According to LAK, Y₃PSb₂ (space group P-3m1, no. 164) (biaxially strained by +0.75% in the (0001) plane) has a mean density of states in a window of roughly ±0.2 eV centred on E_F of 0.120 states/eV per atom. According to DFT (PBEsol), In₅Cu (space group Cmmm, no. 65) (lattice fixed to that of AgIn₅) has a mean density of states in a window of roughly ±0.2 eV centred on E_F of 0.433 states/eV per atom. At the r2SCAN+rVV10 level, SeTe (space group C2/m) shows a mean density of states in a window of roughly ±0.2 eV centred on E_F of 0.271 states/eV per atom and an average band velocity magnitude at E_F of 8.079 10⁵ m/s. According to DFT-LDA, NiAs-type CrS (lattice fixed to that of TiS) has a mean density of states in a window of roughly ±0.2 eV centred on E_F of 1.428 states/eV per atom, an average band velocity magnitude at E_F of 1.750 10⁵ m/s, an electron spin polarization in an energy window around E_F of 47.92 % and a max. atomic spin moment m_s of 1.917 Bohr magnetons. Experiment gives unstrained CrS (monoclinic, C2/c) an ordered moment of 3.4 μB (for Cr, neutron diffraction).